1. a single Ge adatom on Cu(100): transition-state theory on r2SCAN+rVV10 (remark: this method missed its lab check on barriers) rate per path of hopping in the easiest direction (25 °C) 1.1 s⁻¹, rate per path of hopping in the easiest direction (100 °C) 370 s⁻¹, rate per path of hopping in the easiest direction (250 °C) 270000 s⁻¹, rate per path of hopping in the easiest direction (400 °C) 1.1e+07 s⁻¹
2. a Ge dangling bond (backed by two Ge and one O) near the interface of HfO2 on Ge(001), 0.4 Å into the Ge from interface 2, the lower (001) face of Ge against HfO2, total charge +1, reaction: Ge-H → bare Ge + H in a nearby bond: DFT (r2SCAN) (remark: one path at one site in one model; a route with other bond changes is lower; more than one step, with one saddle converged; a carrier stays in the bands, so the reacting atoms have another charge; only H's modes are counted; not checked against measurements) zero-point correction to the forward barrier (with hydrogen) -0.064 eV, zero-point correction to the forward barrier (with deuterium) -0.046 eV, zero-point correction to the reverse barrier (with hydrogen) -0.046 eV, zero-point correction to the reverse barrier (with deuterium) -0.032 eV, zero-point correction to the reaction energy (with hydrogen) -0.019 eV, zero-point correction to the reaction energy (with deuterium) -0.013 eV
3. HF attack on Ga(OH)₂(H₂O)–OSn(OH)₃ with rupture of the Ga–O bond in aqueous solution (molecular model of indium, gallium, zinc or tin oxides such as IGZO or ITO), 3 further explicit waters, etchant at 1 mol/L, a path on which the metal first binds the new group: ωB97M-V/SMD//B3LYP-D4 (remark: this method missed its lab check; the change with temperature is unreliable; the metal has fewer neighbors than in many solids, so may react far more easily than its film; the metal may hold too few waters; ωB97M-V's barriers on metals are below measured ones; forms with a further bridge, which can be much lower, were left out) Gibbs energy barrier at 80 °C (largest rise from the reactants or any minimum reached first) 34.3 kJ/mol, log10 of the Eyring rate per bond in s⁻¹ (80 °C, 1 mol/L of etchant) 7.8
4. a-InGaZnO (In:Ga:Zn = 1:2:1), Ga atom (bonded to 5 O at 1.90 to 1.99 Å), defect-free, quenched sample 6: LAK on r2SCAN geometries (remark: such values missed their lab check; a learned potential made the glass) quadrupole coupling C_Q of ⁷¹Ga -13.3 MHz
5. Si₂H₆* + Cl* → SiH₃SiH₂* + HCl* reaction on Ni/Si-terminated NiSi(111) predosed to 6.9 Cl per nm², 1.16 nm² cell: optB88-vdW//rev-vdW-DF2 (remark: the same calculation in rev-vdW-DF2 missed its lab check on clean surfaces' barriers; the surface itself rearranges) reverse activation barrier from the separately adsorbed products 1.21 eV
6. HfZrO₄ (HZO) (No. 7), Va(O)-Va(Zr) pair, on the O site with 1 Hf + 2 Zr neighbours at a mean 2.11 Å, net spin 0 μB at charge -2 and 1 μB at charge -3: DFT (r2SCAN) (remark: such values missed their lab check) relaxation energy (charge -2, from the geometry of charge -3) 1.10 eV, Huang Rhys factor (charge -2, from the geometry of charge -3) 33, effective phonon energy (charge -2, along the -2/-3 configuration coordinate) 28 meV, effective phonon energy (charge -3, along the -2/-3 configuration coordinate) 28 meV
7. Zn on Hf's site near the interface of amorphous HfO2 on amorphous InGaZn4O7, 2.5 Å into the amorphous HfO2 from interface 1, at a site bonded to 7 O: hybrid DFT (HSE06) (remark: one site in one model) net spin moment (charge state -2) 0.00 μB, length of the Zn atom's shortest bond, to O (charge state -2) 1.908 Å, intrinsic atomic orbital (IAO) charge of the Zn atom (charge state -2) 1.51 e
8. SiO₂/Al₀.₂₅Ga₀.₇₅N (polar faces), N atom (bonded to 1 Al at 1.81 Å and 3 Ga at 1.92 to 2.02 Å; 2.0 Å from the defect's centre; 1.5 Å into the Al0.25Ga0.75N from the interface at the metal face (0001) of Al0.25Ga0.75N) at a Ga dangling bond (backed by three N) (charge 0; spin moment 1 μB; 0.5 Å into the Al0.25Ga0.75N from the interface at the metal face (0001) of Al0.25Ga0.75N) in a stack: PBEsol ΔSCF on HSE06 geometries (remark: atoms' shifts narrowly missed their lab check; one small model of the interface; the mean of any spin-split line) core-level N 1s binding-energy shift (relative to the same atom without the defect) -0.13 eV
9. O₃ on an initially clean (110) surface of GaP, coverage 0.80 per nm², reacted: split into O (on Ga and P), PO (with P from the surface, on Ga) and O (on Ga), 2 O-O bonds opened: HSE06-D3//r2SCAN+rVV10 (remark: the same calculation in r2SCAN+rVV10 missed its lab check) reactive adsorption energy from the gas (negative if exothermic) -10.79 eV
10. α-cristobalite SiO2(101) with 4.9 single silanols per nm², surface O atom (bonded to H and Si, and to La of the adsorbate; level with the adsorbate-free surface's top heavy atom) beside the adsorbed product of the step O-La(C5H5)2* + O3 → O-La(C5H5)(C5H5O3)* (earlier: LaCp3 binds at O-H and loses Cp as CpH), coverage 0.61 per nm²: r2SCAN ΔSCF on r2SCAN+rVV10 geometries (remark: its lab check passed, but had no case like this; the product may have lower forms) core-level O 1s binding energy (from the vacuum level of the adsorbate-free surface, calibrated to one measured line) 539.12 eV, core-level O 1s binding-energy shift (relative to the substrate's own line) 1.15 eV, initial-state part of the O 1s shift (relative to the substrate's own line) 0.87 eV, final-state (screening) part of the O 1s shift (relative to the substrate's own line) 0.28 eV
11. Nb_n cluster (n = 6) adsorbed on a 1T-phase HfS₂ monolayer, lowest form found, unreacted with the surface: DFT-PBEsol (remark: the same calculation in r2SCAN+rVV10 missed its lab check; rests on an intact structure that is metastable against reacting with the surface) binding energy per atom against isolated adatoms (positive if bound) 0.32 eV, energy to detach one atom as an isolated adatom 0.62 eV, energy per atom relative to the bulk metal 1.60 eV, energy to split into adsorbed clusters of 4 and 2 atoms 1.24 eV
12. oxidative addition reaction IrCl₃ + CH₃OH → IrH(CH₃O)Cl₃ in the gas phase: transition-state theory with Eckart tunneling on PBE0-D3(BJ)//ωB97X-D3(BJ) (remark: the same calculation in ωB97M-V missed its lab check on rates; may be far slower at low pressure; the pair may be trapped as a complex; strong spin-orbit coupling is left out) log10 of the rate constant in cm³ molecule⁻¹ s⁻¹ (100 °C, high-pressure limit) -20.1, log10 of the rate constant in cm³ molecule⁻¹ s⁻¹ (200 °C, high-pressure limit) -18.9, log10 of the rate constant in cm³ molecule⁻¹ s⁻¹ (300 °C, high-pressure limit) -18.1, log10 of the rate constant in cm³ molecule⁻¹ s⁻¹ (400 °C, high-pressure limit) -17.5
13. fluorinated bixbyite In₂O₃(111) with 3.4 F/nm², ligand transfer F* + AlH(CH3)2 → H* + AlF(CH3)2, which hands H to a top In atom (originally bonded to 3 O and 3 F), 1.78 nm² cell: r2SCAN+rVV10 length of the new H-In bond in the product 1.97 Å
14. polar orthorhombic (Pca21) HfO₂ with Sc on 3.12% of the cation sites and P on 3.12% of the cation sites, stress-free, one quasi-random Hf30ScPO64 cell, single domain, axis 1 the long one and 3 along the polarization as counted from fluorite: DFT-PBEsol (remark: not checked against measurements) elastic constant C11 347 GPa, elastic constant C22 363 GPa, elastic constant C33 363 GPa, elastic constant C23 129 GPa, elastic constant C13 112 GPa, elastic constant C12 134 GPa
15. HfO₂ (hafnia) (No. 29), N(O), on the O site with 4 Hf neighbours at a mean 2.18 Å, net spin 0 μB at charge +5 and 1 μB at charge +4, in a metastable form at charge +5: HISS (remark: it has rearranged away from the named sites; one charge is never the lowest (negative U); an unsure charge correction; a lower structure may be missing) mass-weighted displacement ΔQ between the charge states (+5/+4) 3.31 amu^½ Å, largest displacement of an atom between the charge states (+5/+4) 0.17 Å
16. TiCl₄* + SiCl₃* → TiCl₃* + SiCl₄* over Si/Ti-terminated C54 TiSi₂(131), with the axes ordered a < b < c: optB88-vdW//rev-vdW-DF2 (remark: this method puts whole depositions too far uphill) reaction energy (each species adsorbed separately) 1.39 eV
17. O vacancy near the interface of Hf₀.₅Zr₀.₅O₂ on SiO₂ on Si(001), 0.2 Å into the Si from interface 4, the lower (001) face of Si against SiO2, at a site bonded to 2 Si: hybrid DFT (HSE06) (remark: one site in one model; one charge is only metastable; this method missed its lab check) transition level above valence band of Si (0/-1) 2.63 eV, transition level below conduction band of Si (0/-1) -1.51 eV, transition level above valence band of amorphous Hf0.5Zr0.5O2 (0/-1) 5.92 eV, transition level below conduction band of amorphous Hf0.5Zr0.5O2 (0/-1) -0.61 eV, transition level above valence band of amorphous SiO2 (0/-1) 6.41 eV, transition level below conduction band of amorphous SiO2 (0/-1) 1.07 eV
18. one H₂S molecule on monolayer h-BN (free-standing) with a bicyclic 10-atom pore, one H on each of its 8 edge atoms, the relaxed defect's two sides differ, and one is called the upper, in its physisorption well on the upper side: r2SCAN+rVV10 height of its centre of mass above the sheet's mid-plane 1.99 Å, lateral distance of its centre of mass from the defect's centre 0.23 Å, angle between the line from the molecule's S to the mean of its H and the normal that points away from the sheet 65 degrees, Bader charge of the molecule 0.02 e, shortest distance from the molecule's H to the sheet's H 2.58 Å, shortest distance from the molecule's S to the sheet's H 2.90 Å
19. GaAs(110) with OH on every surface Ga and H on every surface As, one per atom, reaction O-H* + WF6 → O-WF5* + HF (first ligand exchange), 1.35 nm² cell: transition-state theory on r2SCAN+rVV10 (remark: this method missed its lab check on barriers) log10 of the rate of crossing the barrier in s⁻¹ (from the gas at 1 Torr, per free site, 200 °C) 2.1, log10 of the rate of crossing the barrier in s⁻¹ (from the gas at 1 Torr, per free site, 300 °C) 1.8, log10 of the rate of crossing the barrier in s⁻¹ (from the gas at 1 Torr, per free site, 400 °C) 1.5, log10 of the rate constant of crossing the barrier in s⁻¹ (from the adsorbed state, 100 °C) 1.0, log10 of the rate constant of crossing the barrier in s⁻¹ (from the adsorbed state, 200 °C) 3.6, log10 of the rate constant of crossing the barrier in s⁻¹ (from the adsorbed state, 300 °C) 5.3
20. amorphous In-Ga-Zn oxide (In:Ga:Zn = 2:3:1), O atom (bonded to 3 Ga and 1 Zn; to 2 Ga and 1 Zn without the defect; 3.14 Å from the defect) at an O vacancy holding one H (charge -1; as H on metal; the missing O was bonded to 1 In, 2 Ga and 1 Zn; nearest metals Zn at 1.6 Å, Ga at 2.0 Å, Ga at 2.1 Å, In at 2.5 Å and Ga at 2.9 Å): DFT (r2SCAN) (remark: not checked against measurements; a learned potential made the glass; it may ionize in a larger cell; metals trap two of the electrons, and in HSE06 such forms are almost never as stable as charge +1; without the cell's charged background, about 0.2 eV higher per unit of positive charge; with the core hole its sign may differ) initial-state O 1s binding-energy shift (relative to its element's mean in the defect-free film) -0.10 eV, initial-state O 1s binding-energy shift (relative to the same atom without the defect) 0.13 eV
21. cristobalite-like germanium diselenide (No. 122), Pd(Ge): DD-RSH-CAM (remark: less sure for a partly filled d or f shell) transition level above valence band (+2/0) 0.54 eV, transition level below conduction band (+2/0) 2.31 eV, transition level above valence band (0/-1) 0.93 eV, transition level below conduction band (0/-1) 1.92 eV, transition level above valence band (-1/-2) 1.74 eV, transition level below conduction band (-1/-2) 1.11 eV
22. monoclinic zirconium dioxide (No. 14), Sc(Zr)-Ti(Zr) pair, charge 0, spin 1/2, about C1 symmetry: PBEsol on HSE06 geometries (remark: a lower, rearranged state exists) net spin on all the O atoms 1.05 electrons, net spin on all the Sc atoms -0.01 electrons, net spin on all the Ti atoms 0.00 electrons, net spin on all the Zr atoms -0.04 electrons
23. wurtzite AlN with 4.17% B and 4.17% Y on the cation sublattice, stress-free, one quasi-random Al44B2Y2N48 cell, uniform polarization reversal through the layered hexagonal structure: DFT-PBEsol spontaneous polarization (half the charge switched along c) 133.0 μC/cm²
24. hydroxylated α-Al2O3(0001), with 15.3 bridging OH per nm², reaction O-H* + Ti(C5Me5)(OMe)3 → O-Ti(C5Me5)(OMe)2* + MeOH (first ligand exchange), 1.37 nm² cell: r2SCAN+rVV10 (remark: this method missed its lab check on barriers) activation barrier (from the adsorbed state) 1.34 eV, transition-state energy (relative to the separated reactants) 0.22 eV, overall barrier (largest rise from any state to a later one, desorption included) 1.34 eV
25. interstitial oxygen close to the interface between Al₂SiO₅ and GaN(0001), 0.4 Å into the amorphous Al2SiO5 from interface 2, the N face, (000-1), of GaN against Al2SiO5, bonded to 1 H + 1 N at charge 0, bonded to 2 Al at charge -2, Fermi level at the VBM of GaN, against O2 molecules: DFT (r2SCAN) (remark: one site in one model; includes a wider rearrangement of the stack; the defect moves or rebonds away from this site; not checked against measurements) formation energy (charge -1) 0.19 eV
26. ZrB₂ (zirconium diboride) (No. 191), one F atom captured by the B monovacancy, F next to 3 Zr and 4 B, including the vacancy's formation, F taken from F2 gas, removed B referred to the pure element: PBEsol on rescaled r2SCAN geometries (remark: not checked against measurements) solution energy (without zero-point energy) 2.88 eV, solution energy (with zero-point energy from r2SCAN) 2.93 eV
27. bare Ta(110), ordered monolayer of the carboxylic acid C7H6O2 (R-COOH → RCOO* + ½ H2, R = phenyl), 4.35 molecules per nm², 2 per cell: rev-vdW-DF2 (remark: not checked against measurements; a carboxylate has bent over, and binds through its carbon too) reaction energy per molecule (from the uncoated surface and the gas, negative if favourable) -3.61 eV, reaction energy per area (from the uncoated surface and the gas, negative if favourable) -15.7 eV/nm²
28. Al(CH₃CH(CH₂)CH₃)F_ads → Al(CH₃CH(CH₂)CH₃)_ads + F_ads on Ni₂Al₃(101̄1) (Al termination): optB88-vdW//rev-vdW-DF2 (remark: the same calculation in rev-vdW-DF2 missed its lab check) activation barrier from the adsorbed reactant 0.28 eV
29. reaction Hf(cyclo[CCHCHCHCH])(NH)Cl* → Hf(cyclo[CCHCHCHCH])Cl* + NH* on Hf/N-terminated HfN(100): rev-vdW-DF2 (remark: this method puts whole depositions too far uphill) reaction energy (each species adsorbed separately) 1.73 eV
30. amorphous In-Ga-Zn oxide (In:Ga:Zn = 1:1:4), O atom (bonded to 2 In and 2 Zn; 3.67 Å from the defect) at an O vacancy with one H 3.6 Å away (charge -1; as H on metal; the missing O was bonded to 2 In and 2 Zn; the metals nearest to the vacant site are In at 1.8 Å, In at 2.1 Å, Zn at 2.3 Å, Zn at 2.4 Å and In at 3.5 Å): HSE06 on r2SCAN geometries (remark: such values missed their lab check; a learned potential made the glass; it may ionize in a larger cell; metals trap two of the electrons, and in HSE06 such forms are almost never as stable as charge +1) quadrupole coupling C_Q of ¹⁷O 3.58 MHz
31. Y–O bond cleavage in YF₂(H₂O)-OY(OH)₂(H₂O) (a cluster model of Y₂O₃) by H₃PO₄ in aqueous solution, 3 further explicit waters, etchant at 1 mol/L, a path on which the metal first binds the new group: r2SCAN-D4/SMD//B3LYP-D4 (remark: this method missed its lab check; in ωB97M-V/SMD it lies below a neighboring minimum, so is no barrier from that side; includes the metal's uptake of water; the metal may hold too few waters; forms with a further bridge, which can be much lower, were left out) Gibbs energy of the third transition state relative to the separated reactants (Y-O breaks, 25 °C) -144.1 kJ/mol
32. vitreous GeO₂, reaction Ge-O + CH3OH → Ge-OCH3 + H-O of one molecule with one Ge-O bond, at one 1.77 Å bond picked for a low transition state, with the attacked Ge bonded to 4 O, and the leaving O to 2 Ge at an angle of 124° to the bond: r2SCAN on r2SCAN+rVV10 geometries (remark: barely checked against measurements; a learned potential made the glass; probably about 0.2 eV too low, to judge by coupled cluster on molecules) transition-state energy (relative to the free gas and the empty glass) 0.09 eV